DFT results

| crystal | space group | method | result |
|---|---|---|---|
| BaAl2Ge2 | I4/mmm, tetragonal | r2SCAN | temperature coefficient of resistivity at 300 K 0.36 % per K; volume resistivity at 77 K 15 μΩ-cm; ρ_wire (8 nm, 300 K, best of three axes) 140 μΩ-cm; electronic mean free path λ at T = 300 K weighted by contribution to the current 7.7 nm; τ_Drude (300 K) 13 fs; Wiedemann–Franz electronic thermal conductivity at 300 K 8.7 W m-1 K-1 |
| LaPt2B | P6222, hexagonal | PBEsol + SOC | temperature coefficient of resistivity at 300 K 0.36 % per K; volume resistivity at 77 K 12 μΩ-cm; ρ_wire (8 nm, 300 K, best of three axes) 59 μΩ-cm; electronic mean free path λ at T = 300 K weighted by contribution to the current 5.1 nm; τ_Drude (300 K) 13 fs; Wiedemann–Franz electronic thermal conductivity at 300 K 12 W m-1 K-1 |
| Pd5Au2In | I4/mmm, tetragonal | PBEsol + SOC | temperature coefficient of resistivity at 300 K 0.35 % per K; volume resistivity at 77 K 1.9 μΩ-cm; ρ_wire (8 nm, 300 K, best of three axes) 32 μΩ-cm; electronic mean free path λ at T = 300 K weighted by contribution to the current 22 nm; τ_Drude (300 K) 34 fs; Wiedemann–Franz electronic thermal conductivity at 300 K 72 W m-1 K-1 |
| ZrRhSi | Pnma, orthorhombic | r2SCAN | temperature coefficient of resistivity at 300 K 0.37 % per K; volume resistivity at 77 K 11 μΩ-cm; ρ_wire (8 nm, 300 K, best of three axes) 75 μΩ-cm; electronic mean free path λ at T = 300 K weighted by contribution to the current 2.4 nm; τ_Drude (300 K) 7.1 fs; Wiedemann–Franz electronic thermal conductivity at 300 K 9.9 W m-1 K-1 |
| Ti3GeN2 | P63/mmc | r2SCAN | temperature coefficient of resistivity at 300 K 0.44 % per K; volume resistivity at 77 K 3.5 μΩ-cm; ρ_wire (8 nm, 300 K, best of three axes) 56 μΩ-cm; electronic mean free path λ at T = 300 K weighted by contribution to the current 3.8 nm; τ_Drude (300 K) 8.7 fs; Wiedemann–Franz electronic thermal conductivity at 300 K 17 W m-1 K-1 |
| Ti2Ir3In2 | R-3m, rhombohedral | PBEsol + SOC | temperature coefficient of resistivity at 300 K 0.36 % per K; volume resistivity at 77 K 3.9 μΩ-cm; ρ_wire (8 nm, 300 K, best of three axes) 43 μΩ-cm; electronic mean free path λ at T = 300 K weighted by contribution to the current 10 nm; τ_Drude (300 K) 19 fs; Wiedemann–Franz electronic thermal conductivity at 300 K 30 W m-1 K-1 |
| Pt7Cu | Fm-3m | PBEsol + SOC | temperature coefficient of resistivity at 300 K 0.35 % per K; volume resistivity at 77 K 2.2 μΩ-cm; ρ_wire (8 nm, 300 K, best of three axes) 20 μΩ-cm; electronic mean free path λ at T = 300 K weighted by contribution to the current 6.2 nm; τ_Drude (300 K) 11 fs; Wiedemann–Franz electronic thermal conductivity at 300 K 63 W m-1 K-1 |
| ThPtGa | P-62m | PBEsol + SOC | temperature coefficient of resistivity at 300 K 0.34 % per K; volume resistivity at 77 K 8.1 μΩ-cm; ρ_wire (8 nm, 300 K, best of three axes) 46 μΩ-cm; electronic mean free path λ at T = 300 K weighted by contribution to the current 11 nm; τ_Drude (300 K) 18 fs; Wiedemann–Franz electronic thermal conductivity at 300 K 18 W m-1 K-1 |
| LaOsSi3 | I4mm, tetragonal | PBEsol + SOC | temperature coefficient of resistivity at 300 K 0.38 % per K; volume resistivity at 77 K 3.9 μΩ-cm; ρ_wire (8 nm, 300 K, best of three axes) 36 μΩ-cm; electronic mean free path λ at T = 300 K weighted by contribution to the current 6.4 nm; τ_Drude (300 K) 10 fs; Wiedemann–Franz electronic thermal conductivity at 300 K 24 W m-1 K-1 |
| tetradymite-type Hf2PTe2 | - | PBEsol + SOC | temperature coefficient of resistivity at 300 K 0.36 % per K; volume resistivity at 77 K 7.0 μΩ-cm; ρ_wire (8 nm, 300 K, best of three axes) 47 μΩ-cm; electronic mean free path λ at T = 300 K weighted by contribution to the current 5.7 nm; τ_Drude (300 K) 9.0 fs; Wiedemann–Franz electronic thermal conductivity at 300 K 19 W m-1 K-1 |
| LaRh2Si2 | I4/mmm, tetragonal | r2SCAN | temperature coefficient of resistivity at 300 K 0.38 % per K; volume resistivity at 77 K 3.2 μΩ-cm; ρ_wire (8 nm, 300 K, best of three axes) 24 μΩ-cm; electronic mean free path λ at T = 300 K weighted by contribution to the current 8.1 nm; τ_Drude (300 K) 12 fs; Wiedemann–Franz electronic thermal conductivity at 300 K 31 W m-1 K-1 |
| La2IrPt3Al4 | P-4m2, tetragonal | PBEsol + SOC | temperature coefficient of resistivity at 300 K 0.35 % per K; volume resistivity at 77 K 10 μΩ-cm; ρ_wire (8 nm, 300 K, best of three axes) 55 μΩ-cm; electronic mean free path λ at T = 300 K weighted by contribution to the current 3.4 nm; τ_Drude (300 K) 7.6 fs; Wiedemann–Franz electronic thermal conductivity at 300 K 14 W m-1 K-1 |
| SrPdGa3 | Cmcm, orthorhombic | r2SCAN | temperature coefficient of resistivity at 300 K 0.35 % per K; volume resistivity at 77 K 3.9 μΩ-cm; ρ_wire (8 nm, 300 K, best of three axes) 39 μΩ-cm; electronic mean free path λ at T = 300 K weighted by contribution to the current 11 nm; τ_Drude (300 K) 13 fs; Wiedemann–Franz electronic thermal conductivity at 300 K 33 W m-1 K-1 |
| gold diantimonide | Pa-3, cubic | r2SCAN | temperature coefficient of resistivity at 300 K 0.34 % per K; volume resistivity at 77 K 4.2 μΩ-cm; ρ_wire (8 nm, 300 K, best of three axes) 47 μΩ-cm; electronic mean free path λ at T = 300 K weighted by contribution to the current 9.2 nm; τ_Drude (300 K) 10 fs; Wiedemann–Franz electronic thermal conductivity at 300 K 37 W m-1 K-1 |
| SnNbS2 | P63/mmc | PBEsol + SOC | temperature coefficient of resistivity at 300 K 0.36 % per K; volume resistivity at 77 K 5.5 μΩ-cm; electronic mean free path λ at T = 300 K weighted by contribution to the current 11 nm; τ_Drude (300 K) 10 fs; Wiedemann–Franz electronic thermal conductivity at 300 K 26 W m-1 K-1; plasma frequency 4.1 eV |
| Nb4AuIn | Cmmm, orthorhombic | PBEsol + SOC | temperature coefficient of resistivity at 300 K 0.36 % per K; volume resistivity at 77 K 3.3 μΩ-cm; ρ_wire (8 nm, 300 K, best of three axes) 29 μΩ-cm; electronic mean free path λ at T = 300 K weighted by contribution to the current 5.9 nm; τ_Drude (300 K) 9.1 fs; Wiedemann–Franz electronic thermal conductivity at 300 K 32 W m-1 K-1 |